Computed values

Calculations on Sr2Ca2BiSbO (space group I4mm) with r2SCAN+SOC yield a r2SCAN+SOC band gap of 0.72 eV.

Calculations on intermetallic Rh2AuIn4 (space group R-3m) with DFT-r2SCAN yield an interband part of Im ε(ω) at a photon energy of 0.5 eV of 97, an interband part of Im ε(ω) at a photon energy of 0.75 eV of 59, an interband part of Im ε(ω) at a photon energy of 1 eV of 35, an interband part of Im ε(ω) at a photon energy of 1.25 eV of 20, an interband part of Im ε(ω) at a photon energy of 1.5 eV of 19 and an interband part of Im ε(ω) at a photon energy of 2 eV of 16.

Calculations on barium palladium silicide (BaPd2Si) (space group Cmcm) with DFT-r2SCAN yield a mean atomic volume of 22.6 Å3/atom.

With DFT-r2SCAN, we obtain for Mg5RhAg (space group P4/mmm) an average Bader volume of Mg of 7.7 Å3, an average Bader volume of Rh of 56.0 Å3 and an average Bader volume of Ag of 42.9 Å3.

Calculations on RbHgIrCl6 (space group P312) with r2SCAN+rVV10 shifted to the HSE06 gap yield an ordinary refractive index at 589 nm of 2.00 and an index of refraction along c at a wavelength of 589 nm of 1.85.

Calculations on Ca2CuTeO6 (space group P21/c) with r2SCAN+U yield a 2p-projected electron count per O site in the occupied bands of 5.2 and an O 2p-band center vs. VBM (occupied states) of -2.29 eV.

Calculations on SrPdIn2Si (space group I4mm) with DFT-r2SCAN yield a principal EFG component V_zz at the Si site of -1.90 ×10²¹ V/m² and a Si-site field-gradient asymmetry parameter of 0.00.

Calculations on lanthanum palladium germanide (La2Pd2Ge) (space group Immm) with DFT-r2SCAN yield an interband part of Im ε(ω) at a photon energy of 0.5 eV of 49, an interband part of Im ε(ω) at a photon energy of 0.75 eV of 30, an interband part of Im ε(ω) at a photon energy of 1 eV of 25, an interband part of Im ε(ω) at a photon energy of 1.25 eV of 24, an interband part of Im ε(ω) at a photon energy of 1.5 eV of 25 and an interband part of Im ε(ω) at a photon energy of 2 eV of 19.